Computed values

With vdW-DF3-opt2, we obtain for CuSbTe [C2/m] a D_calc of 6.27 g/cc, a formation energy ΔEcp relative to the most competing phases of 123 meV per atom and a total density of states (TDOS) at EF of 0.17 per eV per atom.
Calculations on Zn2NiRe2TeO14 [P-3, trigonal] with r2SCAN+rVV10 yield a D_calc of 6.06 g/cc, a formation energy ΔEcp relative to the most competing phases of 12 meV per atom and a crystal binding energy relative to isolated atoms of 4.82 eV per atom.